First-principles data

An O atom (bonded to 4 Zn; 3.25 Å from the defect) at interstitial H (charge -1; as a hydroxyl; nearest metals Zn at 2.2 Å, Zn at 2.4 Å, Zn at 2.4 Å, Zn at 2.4 Å and Zn at 2.4 Å) in amorphous indium-zinc oxide (1:3 In:Zn) was studied in DFT-r2SCAN (remark: not checked against measurements; a learned potential made the glass; it may ionize in a larger cell; metals trap two of the electrons, and in HSE06 such forms are almost never as stable as charge +1; without the cell's charged background, about 0.2 eV higher per unit of positive charge; with the core hole its sign may differ), where its initial-state O 1s binding energy relative to the average for oxygen in the defect-free film equals 0.42 eV and its initial-state chemical shift of the O 1s XPS binding energy from the same atom's defect-free value equals 0.19 eV. Within ωB97X-D3(BJ), gaseous POBr2 (name: dibromooxophosphorus) is found to have a P–O separation of 1.466 Å, a P(center)–Br(ligand) distance of 2.196 Å, a θ_Br-P-Br of 104 ° and a θ_Br-P-O of 115 °. pseudomorphic Al/Fe(100) was studied in RPBE (remark: the same calculation in r2SCAN+rVV10 missed its lab check on wetting), where its formation energy per atom of monolayer 1 relative to the unstrained bulk metal (negative = wetting) equals -0.92 eV, its differential formation energy per atom of monolayer 2 (reference: unstrained bulk metal) equals 0.01 eV, its differential formation energy per atom of monolayer 3 (reference: unstrained bulk metal) equals 0.03 eV, its excess surface energy of the monolayer-covered substrate over the bare substrate, bulk-metal reference equals -1.81 J m⁻², its mean adatom binding energy in the first ML, gas-phase atom reference (positive = bound) equals 4.08 eV and its burial energy per atom of the first monolayer, below the substrate's top layer equals 0.54 eV. the aqueous reaction H3PO4 + [Ga(OH)3(NH2)]⁻ → NH3 + [P(O)(OH)2(OGa(OH)3)]⁻ (undissociated molecules at 1 mol/L in pure water, no explicit solvent) was studied in LC-ωPBE-D3(BJ)/SMD//B3LYP-D4 (remark: checked against only a few measurements), where its Gibbs free energy change for the reaction at 25 °C equals -105.7 kJ/mol. (Mg, Zr)-codoped w-Al0.75Sc0.25N with Mg on 2.08% and Zr on 2.08% of cation sites (zero stress, one Al34Sc12ZrMgN48 special quasirandom structure (SQS), single-domain) was studied in DFT (LDA) (remark: not checked against measurements), where its stiffness matrix element C11 equals 318 GPa, its stiffness matrix element C12 equals 154 GPa, its stiffness matrix element C13 equals 136 GPa, its stiffness matrix element C33 equals 222 GPa and its stiffness matrix element C44 equals 100 GPa. a regular In-O bond near the interface of amorphous Al2O3 on amorphous In3GaZn2O8 (3.3 Å into the amorphous In3GaZn2O8 from interface 2, total charge 0, reaction: In-O + H2 → In-H + H-O) was studied in HISS (remark: one path at one site in one model; the bonds that change differ from those named; an end point may not be fully relaxed; the path dips below its end; not checked against measurements), where its reaction energy, ΔE equals -0.02 eV. the gas-phase reaction Sb(OtBu)3 + H2O → Sb(OH)(OtBu)2 + tBuOH was studied in PBE0-D3(BJ) (remark: not checked against measurements; the barrier from the reactants' complex may be much higher), where its one-step barrier height in enthalpy at 298 K with respect to the free reactants equals 36.9 kJ/mol and its entropy of activation at 298 K and 1 bar (elementary step, from separated reactants) equals -170 J/(mol K). An O atom (bonded to 2 In and 1 Ga; 2.63 Å from the defect) at interstitial H (charge -1; as H on metal; nearest metals Ga at 1.8 Å, In at 1.8 Å, In at 2.9 Å, Ga at 3.0 Å and Ga at 3.3 Å) in amorphous indium-gallium oxide (2:1 In:Ga) was studied in DFT-r2SCAN (remark: such values missed their lab check; a learned potential made the glass; usually not the lowest form at this charge; the sign means little, as η is near 1), where its C_Q(¹⁷O) equals -3.96 MHz and its electric field gradient asymmetry parameter equals 0.95.